Calculated properties

According to r2SCAN-L, Cr6CoRu [Pm-3] (remark: doubtful: it includes the strain energy of another functional's geometry) has an E_mix (ref. Cr3Ru and Cr3Co, both Pm-3n) of 19.22 meV atom⁻¹.

At the rVV10 level, F substituting for S in 1T-VS2 [P-3m1] (12.5% F) shows a lattice parameter along the a axis of 3.237 Å, a lattice parameter c of 5.796 Å, an average bond length at the dopant site (3 nearest neighbors) of 2.193 Å and a relative change in mean atomic volume of -0.853 %.

According to DFT-PBEsol, a (110)-oriented RhCoZnSn surface [F-43m] (thickness t = 8.6 Å) has a workfunction of 4.78 eV.

According to HSE12s+SOC, In2SnTeO8 [Cmmm] has a theoretical electronic band gap of 3.00 eV.

According to vdW-DF3-opt2, an atomically thin sheet of Te2As2Se has a CBM depth below vacuum of 4.42 eV.

At the r2SCAN+rVV10 level, a neutral Fe vacancy (site 2 of 4) in Fe7Ni [R-3m] (32-atom cell) shows a N(E) within ~0.4 eV of EF of 0.566 states/eV per atom, a spin polarization near the Fermi level of -53.28 %, a M_tot per cell of 77.25 μ_B and a largest local spin magnetic moment μ_spin of 3.073 μ_B.

According to DFT-r2SCAN, a (11-20)-oriented Co3AgCu2 surface [P3m1] (thickness t = 7.7 Å) (remark: doubtful: the cells may differ in a second way, such as a distortion that only some of them made, so their differences needn't come from the stated change) has a surface formation energy of 1.62 J/m^2.

At the DFT-PBEsol level, a (110)-oriented Mg4La2NiAu surface [Amm2] (thickness t = 9.7 Å) shows a N(E) within ~0.2 eV of EF of 0.776 states/eV per atom.

According to DFT-HSE06, a neutral V vacancy in TiV2MoO10 [P4] (28-atom cell) has a theoretical largest eigenvalue gap in the neighborhood of the Fermi level of 2.651 eV, a theoretical HOMO-LUMO gap of 2.651 eV and a M_tot per cell of 1 μ_B.

At the DFT (LDA) level, a (110) film of Y2RuCo (about 7 Å thick) (remark: doubtful) shows a workfunction of 3.43 eV.

At the DFT-r2SCAN level, a (100)-oriented Ba2HgSbBi surface [Cmc2_1] (thickness t = 4.9 Å) shows a CBM depth below vacuum of 1.52 eV.

According to r2SCAN+D4, a (110)-oriented MgIn2Ga surface [I-4m2] (thickness t = 8.8 Å) has a N(E) within ~0.2 eV of EF of 0.435 states/eV per atom.

According to MACE-MPA-0 (machine-learned potential), a neutral As antisite on the P site (As_P) in Sc2PAs [P4/mmm] (32-site supercell, all Δμ = 0 relative to the elemental phases) has an energy of formation of 0.21 eV.

According to DFT (LDA), a neutral P vacancy (site 2 of 4) in Ga3Al3P4As2 [Cm] (36-atom cell) (remark: doubtful) has a M_tot per cell of 0.000 μ_B and a largest local spin magnetic moment μ_spin of 0.000 μ_B.

At the DFT-HSE06 level, a (010)-oriented CsClF2 surface [C2/m] (thickness t = 12.1 Å) shows a theoretical electronic band gap of 5.43 eV.

At the GAM level, substitutional Zn on the Nb site (Zn_Nb) (6-fold site) in Nb3Si2 [P4/mbm] (sublattice concentration 1/18) shows a N(E) within ~0.4 eV of EF of 0.521 states/eV per atom.

At the DD-r2SCANH level, TaS2H [R3m] shows a theoretical largest eigenvalue gap in the neighborhood of the Fermi level of 2.807 eV and a theoretical HOMO-LUMO gap of 2.807 eV.

According to DFT-HSE06, RuNi2Pt2Pd [I-4m2] has a spin polarization near the Fermi level of -20.67 % and a largest local spin magnetic moment μ_spin of 1.867 μ_B.

According to r2SCAN+D3(BJ), ZrTi2Sn2Se10 [C2/m] has an average layer spacing d_avg of 6.159 Å.

According to TM, substitutional Pd on the Sn site (Pd_Sn) in stannite Cu2CdSnS4 [I-42m] (sublattice concentration 1/4) (remark: doubtful: it includes the strain energy of another functional's geometry) has a ΔE_sub of 2.04 eV.

According to DFT-r2SCAN, Sr2CoReO6 [P2_1/c] (remark: not the ground state) has a ΔEf of -2.35 eV atom⁻¹.

At the DFT-PBEsol level, a neutral vacant vanadium site (Va_V) in TiNbV [P4/nmm] (24-site supercell, all Δμ = 0 relative to the elemental phases) shows an energy of formation of 2.37 eV.

At the r2SCAN0 level, substitutional Ba on the La site (Ba_La) (7-fold site) in La2SiO5 [P2_1/c] (sublattice concentration 1/8) shows a theoretical largest eigenvalue gap in the neighborhood of the Fermi level of 3.845 eV, a theoretical HOMO-LUMO gap of 3.176 eV, a M_tot per cell of 1 μ_B and a largest local spin magnetic moment μ_spin of 0.704 μ_B. In the lab, La2SiO5 (P21/c) shows an optical gap of 4.94 eV (undoped, indirect-allowed Tauc plot, diffuse reflectance).

According to DFT-PBEsol, CaSnZnCdO4 [Pm] (remark: doubtful) has a static εr of 12.1.

According to DFT-r2SCAN, the (11-20) surface of Au2In2SnBi [R3m] (6.9 Å film) has a workfunction of 4.30 eV.

At the HISS level, a (001)-oriented Ti2Fe3Pt4 surface [C2/m] (thickness t = 23.0 Å) shows a N(E) within ~0.2 eV of EF of 0.314 states/eV per atom, a spin polarization near the Fermi level of 2.10 % and a largest local spin magnetic moment μ_spin of 3.572 μ_B.

According to HISS, a neutral vacant Ge site (Va_Ge) (next to 3 Si and 1 Sn) in SnGe3Si [Cm] (30-atom simulation cell) has a N(E) within ~0.4 eV of EF of 0.164 states/eV per atom.

At the r2SCAN+D3(BJ) level, the (001) surface of Ag2SeO4 [Fddd] (6.3 Å film) shows a surface formation energy of 0.48 J/m^2.

At the r2SCAN+rVV10 level, substitutional Ru on the Fe site (Ru_Fe) (site 1 of 4) in Mn3Fe4 [R3m] (25% Ru substitution) (remark: not the ground state) shows a spin polarization near the Fermi level of -24.54 %, a M_tot per cell of 19.15 μ_B and a largest local spin magnetic moment μ_spin of 3.597 μ_B.

According to DFT-PBEsol, a neutral Mg vacancy (site 2 of 2) in Mg3HgS4 [Cmmm] (32-atom cell) has a theoretical largest eigenvalue gap in the neighborhood of the Fermi level of 0.826 eV and a theoretical HOMO-LUMO gap of 0.000 eV.

According to r2SCAN+rVV10, TiRhCoZn [F-43m] has a N(E) within ~0.2 eV of EF of 0.158 states/eV per atom and a mean carrier speed at the Fermi energy of 3.942 10⁵ m/s.

According to DFT-PBEsol, Zn2SnAs3 [Cc] has a cell volume per atom of 23.8 Å³ per atom.